{"compound": "HfTa2Nb3N6", "space_group": "P-6m2, No. 187", "system": "neutral interstitial carbon, 48-atom supercell", "method": "GAM", "density of states within about 0.4 eV of the Fermi level [states/eV per atom]": 0.238}
{"compound": "Heusler MnFe2Al", "space_group": "Fm-3m", "method": "optB86b-vdW", "remark": "not the ground state", "density of states within about 0.4 eV of the Fermi level [states/eV per atom]": 0.889, "spin polarisation near the Fermi level [%]": 69.93, "largest spin moment on one atom [μB]": 2.146}